Computed values

Within HSE06 on r2SCAN geometries, the prismatic stacking fault on (11-20) in GaN in P63mc (with a shift of 1/2[1-101]) (remark: not checked against measurements) is found to have a fault energy per unit area of 998 mJ/m². Within r2SCAN, the coherent twin interface on the (111) plane in cubic Cu-Pt compound Cu3Pt in Pm-3m (remark: not checked against measurements) is found to have a fault energy per unit area of 19.6 mJ/m².